TiTa4Re4Os in R-3m, (10-17) surface by r2SCAN → specific surface energy 3.52 J m⁻²
Ga4GeAs3 in P-43m, no. 215, (111) surface plane by r2SCAN → specific surface energy 0.67 J m⁻²
AgI in P-3m1, (10-11) surface by r2SCAN+rVV10 → specific surface energy 0.21 J m⁻²
W10Ge10Si9 in Amm2, no. 38, (001) surface plane by r2SCAN → specific surface energy 1.42 J m⁻²
NaNi2AlO6 in Cmcm, no. 63, (001) surface plane, no spin by r2SCAN+U+rVV10 (remark: may be polar) → specific surface energy 1.18 J m⁻²
cesium tellurate in Pnma, no. 62, (101) surface plane by r2SCAN+rVV10 → specific surface energy 0.31 J m⁻²
TlSbO3 in Fd-3m, (111) surface by r2SCAN+rVV10 → specific surface energy 1.10 J m⁻²
Mg9W12(OH)2S24Br16 in P3, no. 143, (0001) surface plane, another cut by r2SCAN → specific surface energy 0.02 J m⁻²
Cd9Zn2InPTe11 in P3m1, no. 156, (11-20) surface plane by r2SCAN → specific surface energy 0.31 J m⁻²
Sr16Ge3As2Te7 in P1, no. 1, (01-1) surface plane by r2SCAN+rVV10 → specific surface energy 0.68 J m⁻²
Rb2BeSiO4 in F-43m, no. 216, (110) surface plane, another cut by r2SCAN (remark: may be polar) → specific surface energy 2.00 J m⁻²
CdGa2SiAs4 in I-42m, no. 121, (110) surface plane by r2SCAN+rVV10 → specific surface energy 0.81 J m⁻²
In3AlN4 in I-42m, (102) surface by r2SCAN+rVV10 → specific surface energy 1.93 J m⁻²
Cs2Zn3Se4 in Ibam, no. 72, (001) surface plane by r2SCAN+rVV10 → specific surface energy 0.38 J m⁻²
MoIrPt7 in Fmm2, (001) surface by LDA → specific surface energy 2.32 J m⁻²
Rb2CaZn2Si2H10 in P-1, no. 2, (1-10) surface plane by r2SCAN → specific surface energy 0.28 J m⁻²
Zr3Nb2MnGe3 in Immm, (015) surface by r2SCAN → specific surface energy 1.94 J m⁻²
CaCo2Si2 in I4/mmm, no. 139, (001) surface plane, no spin by r2SCAN → specific surface energy 1.42 J m⁻²
Zr4PbO2 in P63/mmc, no. 194, (10-13) surface plane by r2SCAN → specific surface energy 1.24 J m⁻²
NaLi5Ni6Sn6 in P21/m, no. 11, (103) surface plane, no spin by r2SCAN → specific surface energy 0.80 J m⁻²
iron trialuminide in P42/mnm, no. 136, (212) surface plane, no spin by r2SCAN (remark: may be polar) → specific surface energy 1.96 J m⁻²
Ta2WRe4Al in I4/mmm, no. 139, (100) surface plane by r2SCAN → specific surface energy 3.16 J m⁻²
Zn15GeTe16 in I-43m, (110) surface by r2SCAN+rVV10 → specific surface energy 0.36 J m⁻²
AcVO4 in Cmce, no. 64, (010) surface plane by r2SCAN → specific surface energy 0.49 J m⁻²